compound	symmetry	system	functional	remark	result
Ca$_2$Si(001)/BeF$_2$(10-10)	-	-	r2SCAN+rVV10	-	minimum interfacial distance 2.21 angstrom
RbTmO$_2$(0001)/Ge(111) heterojunction	-	-	r2SCAN+rVV10 with HSE06 band edges	4f levels left out	valence band offset E$_v$(RbTmO$_2$) − E$_v$(Ge) -1.07 eV; conduction band offset E$_c$(RbTmO$_2$) − E$_c$(Ge) 3.38 eV
Pt(111)/CrO$_2$(100)	-	-	r2SCAN+rVV10	-	work per unit area to separate the interface into two free surfaces 1.36 J/m2; minimum interfacial distance 2.01 angstrom; Φ(Pt) − Φ(CrO$_2$) -0.600 eV
Sm on GaSb(110)	-	-	DFT-r2SCAN	-	energy per unit interface area -2.83 J/m2
GaS on WSeTe	-	-	r2SCAN+rVV10	-	binding energy E$_b$ 14.8 meV/Å^2; vdW gap width 3.74 angstrom; interfacial dipole 0.00425 eV
I-42d MgGeAs2(001) on R-3m NiCl2(0001)	-	-	r2SCAN+rVV10	-	work per unit area to separate the interface into two free surfaces 0.248 J/m2; minimum interfacial distance 2.55 angstrom; interfacial dipole -0.690 eV
Cr(110) in contact with Ta$_2$O$_5$(100)	-	-	r2SCAN+rVV10	-	interfacial spacing d 1.66 angstrom
Bi(01-15)/MgGeO$_3$(110)	-	-	r2SCAN+rVV10	this method failed a lab check: work of separation	work per unit area to separate the interface into two free surfaces 0.343 J/m2
NbC(100) contact to RbGeI$_3$(100)	-	-	r2SCAN+rVV10 with HSE06 band edges	this method failed a lab check: a barrier's change between two metals on one substrate	electron injection barrier 0.796 eV; hole injection barrier -0.438 eV
Mo$_2$C(010)/CaMg$_2$Sb$_2$(0001)	-	-	r2SCAN+rVV10	this method failed a lab check: work of separation	work per unit area to separate the interface into two free surfaces 2.08 J/m2
Ru(0001) on MgAl2O4(001) (spinel structure)	-	-	r2SCAN+rVV10 with HSE06 band edges	-	electron injection barrier 3.21 eV
Au(110)/Cu$_2$HgSiS$_4$(010)	-	-	r2SCAN+rVV10	-	minimum interfacial distance 2.44 angstrom; interfacial dipole 0.194 eV
Mo(110) on CaO(110) (rock salt structure)	-	-	r2SCAN+rVV10	this method failed a lab check: a work of adhesion's change between two substrates	reversible work per unit area to separate the interface into two free surfaces 1.61 J/m2; adhesion work (no more than twice the surface energy of the metal) 1.61 J/m2; wetting angle θ 121 °
Pt$_2$Ge$_3$(100)/DyNiSb(110)	-	-	r2SCAN+rVV10	this method failed a lab check: work of separation	work per unit area to separate the interface into two free surfaces 2.58 J/m2
Cmcm YGe(001) on P-3m1 CaMg2Sb2(0001)	-	-	r2SCAN+rVV10	-	minimum interfacial distance 2.66 angstrom; interfacial dipole -0.363 eV
CaGeN$_2$(001)/InGa$_3$N$_4$(010) [wurtzite (11-20)] heterojunction	-	-	r2SCAN+rVV10 with HSE06 band edges	-	valence band offset E$_v$(CaGeN$_2$) − E$_v$(InGa$_3$N$_4$) -1.06 eV; conduction band offset E$_c$(CaGeN$_2$) − E$_c$(InGa$_3$N$_4$) 0.764 eV
P-6m2 LiPd(10-11) on I-42d CuGaS2(110)	-	-	r2SCAN+rVV10 with HSE06 band edges	this method failed a lab check: a barrier's change between two metals on one substrate	electron injection barrier 0.750 eV; hole injection barrier 1.43 eV
tetragonal YSi$_2$(101)/CaSnF$_6$(01-12)	-	-	r2SCAN+rVV10	this method failed a lab check: work of separation	work per unit area to separate the interface into two free surfaces 1.85 J/m2
P21/m TaSe3(001) on P42/nmc HfO2(100), fit 3	-	-	r2SCAN+rVV10	this method failed a lab check: work of separation	work per unit area to separate the interface into two free surfaces 0.538 J/m2
Bi$_4$Ta$_2$O$_{11}$	P-1	-	DFT-r2SCAN	-	formation enthalpy -2.10 eV per atom
PtIn$_2$(110)/AlP(110)	-	-	r2SCAN+rVV10	-	minimum interfacial distance 2.48 angstrom; interfacial dipole -0.358 eV
Ti2GaGe3	C222	(201) surface	DFT-r2SCAN	-	E$_{surf}$ 1.48 J/m2
Mo$_2$B(001)/YScO$_3$(100)	-	-	r2SCAN+rVV10	-	minimum interfacial distance 2.16 angstrom; interfacial dipole 2.49 eV
GaAs/Al$_{0.25}$Ga$_{0.75}$As$_{0.6875}$Sb$_{0.3125}$ heterojunction grown on GaAs(001)	-	-	HSE06+SOC	-	conduction band offset E$_c$(Al$_{0.25}$Ga$_{0.75}$As$_{0.6875}$Sb$_{0.3125}$) − E$_c$(GaAs) 0.301 eV; valence band offset E$_v$(GaAs) − E$_v$(Al$_{0.25}$Ga$_{0.75}$As$_{0.6875}$Sb$_{0.3125}$) -0.360 eV; calculated band gap E$_g$ of GaAs 1.30 eV; calculated band gap E$_g$ of Al$_{0.25}$Ga$_{0.75}$As$_{0.6875}$Sb$_{0.3125}$ 1.25 eV